DFT results

molybdenum (Mo) [Im-3m], freestanding 0.44-nm-diameter nanowire oriented along the [100] direction, 3 atoms per unit cell by PBEsol on rescaled r²SCAN geometries (remark: partly reconstructed from the ideal cut) => g(EF), electronic density of states per atom at the Fermi level 1.13 states/(eV atom)
t-phase Hf0.5Zr0.5O2 (P42/nmc) with 6.25% Ca (cation-site basis) and 3.12% compensating O vacancies (O-site basis), film constrained in plane to the (111) net of the polar phase, biaxially strained by 0%, own lowest-energy orientation, alloy modeled by one Hf15Zr15Ca2O62 SQS by LDA (remark: the same calculation in r2SCAN+rVV10 missed its lab check; the tetragonal cell is distorted, and is tetragonal only on average) => ⟨ε^S⟩, static relative permittivity 34.0, static permittivity normal to the film at fixed strain, with its fourfold axis at about 55° to the film's normal 29.2, smallest eigenvalue of the static εr tensor at zero strain change 26.8, median principal value of the static relative permittivity tensor, constant strain 29.8, highest principal static relative permittivity at constant strain 45.4
the gas-phase reaction YCp2(hmds) → YCp2 + hmds, hmds: bis(trimethylsilyl)amido by a collision-limit estimate on ωB97M-V//PBE0-D3(BJ) (remark: not checked against measurements) => common logarithm of an upper bound on the high-pressure-limit rate constant in s⁻¹ at 200 °C -31.3, common logarithm of an upper bound on the high-pressure-limit rate constant in s⁻¹ at 300 °C -22.1, common logarithm of an upper bound on the high-pressure-limit rate constant in s⁻¹ at 400 °C -15.6
m-HfO2 (110) slab in vacuum (P21/c, 6 cation layers), without adsorbed species by r²SCAN+rVV10 (remark: this method missed its lab check) => percentage change from bulk in the separation of cation layers 1 and 2 (labelled from the surface inwards, mean of upper and lower faces) -17.3 %, percentage change from bulk in the separation of cation layers 2 and 3 (labelled from the surface inwards, mean of upper and lower faces) 8.5 %, percentage change from bulk in the separation of cation layers 3 and 4 (labelled from the surface inwards, mean of upper and lower faces) -8.6 %
cleavage of the ZrClBr2–Cl bond in gas-phase ZrCl2Br2 by PBE0-D3(BJ)//ωB97X-D3(BJ) (remark: not checked against measurements) => dissociation energy at 0 K 4.85 eV
dissociative electron attachment to gas-phase Ti(SiH3)Cl3 yielding Ti(SiH3)Cl2⁻ + Cl by ωB97M-V//ωB97X-D3(BJ) (remark: not checked against measurements; unsure, as CCSD(T) disagrees) => reaction threshold energy from thermochemistry at 0 K 1.80 eV
amorphous Al2O3 on β-Ga2O3(-201), Ga atom (bonded to 1 H at 1.75 Å and 3 O at 1.79 to 1.83 Å; bonded to the added H; 0.5 Å into the β-Ga2O3 from the interface) at an O vacancy with added H (charge +1; 1.0 Å into the β-Ga2O3 from the interface) in a stack by r²SCAN ΔSCF on HSE06 geometries (remark: atoms' shifts narrowly missed their lab check; one small model of the interface; the glass has partly ordered) => Ga 2p chemical shift relative to the same atom in the absence of the defect 0.80 eV
aqueous cleavage of the Si-O bond of Si(CH3)2(CH2OC(O)(C(CH3)(=CH2)))-OCH2CH3 by acid hydrolysis with H3O⁺, explicit solvation by 3 further H2O, 1 mol dm⁻³ etchant, by an associative mechanism by r²SCAN-D4/SMD//B3LYP-D4 (remark: this method missed its lab check) => G_rel of the reactant complex (RC) at 25 °C, with the infinitely separated reactants set to zero 13.8 kJ mol⁻¹, free energy of TS1 (Si–O formation with H transfer) relative to the isolated reactants at 25 °C 69.1 kJ mol⁻¹, ΔG(INT) vs. separated reactants (adduct, 25 °C) 57.3 kJ mol⁻¹, G(TS2) − G(separated reactants) for Si–O bond breaking with H transfer at 25 °C 65.0 kJ mol⁻¹, G_rel of the product complex (25 °C, reference: infinitely separated reactants) 10.3 kJ mol⁻¹
rutile titanium dioxide [P42/mnm], copper at the titanium position by HSE06 (remark: a further charge may be stable; this method missed its lab check) => upper limit of the stable charge-state range 0.00 e, q_min (lowest stable charge state) -3 e
LuAuIn [P-62m], geometry optimized at the r²SCAN level by r²SCAN + spin-orbit coupling => (ρ₀λ)_a, constant mean free path 75.0 ×10⁻¹⁶ Ω m², (ρ₀λ)_c, constant mean free path 10.8 ×10⁻¹⁶ Ω m², product of bulk resistivity and electron mean free path ρ0λ (constant λ, conductivity averaged over directions) 25.2 ×10⁻¹⁶ Ω m²
a (001) superlattice of rutile TiO2 and HfO2, 5 and 1 cation planes in turn, stress-free, space group C2/m, the ideal rutile cell's axes a ≤ b, single domain at 0 K and fixed strain by LDA (remark: the same calculation in r2SCAN+rVV10 missed its lab check; the rutile cell can't hold a distortion that may lower it; undoped rutile TiO2 comes out much too soft) => average static dielectric constant 321, out-of-plane static dielectric constant 337, static dielectric tensor component εaa 313, zero-frequency dielectric constant for E ∥ b 313, zero-frequency relative permittivity for E ∥ c 337
Ti-for-Si substitution at the (011) twin interface in TiSi2 with the C54 structure, one antisite atom per 1.13 nm², with a the shortest axis and c the longest by PBEsol (remark: not checked against measurements) => min E_seg vs. substitutional solute in bulk TiSi2 (E_seg < 0: segregation favored) -0.12 eV
a free-standing (010) film of 6 cation layers cut from antipolar orthorhombic (Pbca) Hf0.5Zr0.5O2, indexed on a 10.0 × 5.2 × 5.1 Å cell, Hf and Zr in alternate planes, at +1.5% biaxial strain, bare by r²SCAN+rVV10 (remark: not checked against measurements; the k-mesh can miss a band edge) => electron affinity (EA) from the bulk conduction band minimum, higher-vacuum-level face 4.61 eV, electron affinity E_vac − EC (bulk EC, lower of the two faces' vacuum levels) 4.56 eV
short-circuited VN(001)/wurtzite AlN(0001)/VN(001) capacitor, 8 cation planes thick, rock-salt VN strained to fit the film, abrupt single-domain model, at the interface that the polarization points toward by r²SCAN+rVV10 (remark: not checked against measurements; the electrode is strained by up to 7.3%; an electrode reconstructed) => area-normalised count of contacts from film aluminum to electrode nitrogen 10.3 per nm², d_min(Al_film–N_electrode) 1.89 Å, average Al(film)–N(electrode) contact distance 1.92 Å, area-normalised count of contacts from film aluminum to electrode vanadium 22.3 per nm², shortest contact distance between film Al and electrode V atoms 2.90 Å, average Al(film)–V(electrode) contact distance 3.09 Å
In-doped anatase TiO2 with 2 In substituting for Ti and 1 oxygen vacancy per 12 formula units, lowest-energy configuration found, relaxed to zero stress, space group P1, parent anatase axes with a ≤ b, single domain at 0 K and constant strain by r²SCAN+rVV10 with PBEsol's Born charges and ε∞ (remark: this method missed its lab check) => lowest principal value of the static dielectric constant κ 21.2, middle eigenvalue of ε_static 38.6, static dielectric constant εs (largest principal component) 45.0
SiH2Cl* dissociation to SiHCl* + H* over the hexagonal MoSi2(10-11) surface with Si termination by rev-vdW-DF2 (remark: not checked against measurements; a pose with a barely broken bond is lower) => reaction energy at infinite separation of the adsorbed species -0.55 eV
reaction Ir(EtCp)* + O* → Ir* + cyclo[C(CH2CH3)(O)CHCHCHCH]* on Ir(111) by optB88-vdW//rev-vdW-DF2 (remark: the same calculation in rev-vdW-DF2 missed its lab check; the saddle is only one stage's, and another may be higher; the barrier may be too low, as DFT didn't follow the whole path; DFT didn't follow the whole path) => energy barrier measured from the isolated adsorbed reactants 2.25 eV
a-Al2O3 (7.2 OH/nm²), full inhibitor layer of trimethylamine (bound by NMe3 → NMe3*), 1.11 nm² slab cell, inhibitor loading 0.9 molecules/nm² by transition-state theory on optB88-vdW//r²SCAN+rVV10 (remark: r2SCAN+rVV10 missed its lab check on layers' densities and losses; another form might fill its gaps; one patch of a glass that a learned potential made; the slab has a lower form; this layer may not form) => log10 of the rate coefficient for molecular desorption in s⁻¹ at 150 °C 1.8, log10 of the rate coefficient for molecular desorption in s⁻¹ at 250 °C 4.8, log10 of the rate coefficient for molecular desorption in s⁻¹ at 350 °C 6.8, log10 of the rate coefficient for molecular desorption in s⁻¹ at 450 °C 8.2
amorphous In-Ga-Zn oxide (In:Ga:Zn = 2:1:2), O atom (of a hydroxyl; neighbours Ga at 1.90 Å (which has 4 O), Zn at 2.06 Å (4 O), Zn at 2.24 Å (5 O); H at 1.008 Å; 1.01 Å from the defect) at interstitial H (charge -1; as a hydroxyl; nearest metals Zn at 2.3 Å, Ga at 2.5 Å, Ga at 2.5 Å, Zn at 2.6 Å and Zn at 2.8 Å) by r²SCAN ΔSCF (remark: a learned potential made the glass; metals trap two of the electrons, and in HSE06 such forms are almost never as stable as charge +1; without the cell's charged background, about 0.2 eV higher per unit of positive charge) => XPS chemical shift ΔEb of the O 1s level relative to its mean in the defect-free film 1.33 eV
H-capped silicon (100)-(2×1) surface, one H on each atom of the dimers, butanethiol adsorbed, 1.18 nm² supercell, gas pressure 10 Pa by transition-state theory on HSE06-D3(BJ)//r²SCAN+rVV10 (remark: not checked against measurements) => log10 of the equilibrium fractional coverage of the molecular (non-dissociated) precursor state at 250 °C, ignoring its reactions -8.5
low-density a-InGaZnO4 model with ρ = 5.24 g·cm⁻³, O atom (of a hydroxyl; neighbours In at 2.13 Å (which has 5 O), In at 2.19 Å (6 O); H at 0.987 Å; 0.99 Å from the defect) at interstitial H (charge +1; as a hydroxyl; nearest metals In at 2.6 Å, In at 2.6 Å, In at 2.9 Å, Ga at 3.1 Å and In at 3.1 Å) by r2SCAN (remark: such values missed their lab check; a learned potential made the glass) => ¹⁷O quadrupole coupling C_Q (eQV_zz/h) 6.65 MHz, quadrupolar asymmetry parameter ηQ 0.57
interstitial C near the interface of SiO2 on the polar faces of 4H-SiC, 0.5 Å into the 4H-SiC from interface 1, the Si face, (0001), of 4H-SiC against SiO2, bonded to 2 C + 1 Si at charge +2, bonded to 1 C + 3 Si at charge -2 by r2SCAN (remark: one site in one model; one charge is only metastable; a lower state of another sort isn't counted; its depth differs with its charge; the same calculation in HSE06 missed its lab check) => Et − Ev (-1/-2), 4H-SiC 2.83 eV
gas-phase ion-pair formation e⁻ + InMe(iBu) → In(iBu)⁺ + CH3⁻ + e⁻ by B2GP-PLYP-D3(BJ)//ωB97X-D3(BJ) (remark: not checked against measurements) => reaction threshold energy from thermochemistry at 0 K 7.84 eV
the aqueous equilibrium [TeOF5]⁻ + HF ⇌ [TeF6(OH)]⁻ by PBE0-D3(BJ)/SMD//B3LYP-D4 with no outer waters (remark: not checked against measurements, and ωB97M-V/SMD's mean absolute error on binding constants is 8.1 log units) => log_10 K (25 °C) -11.9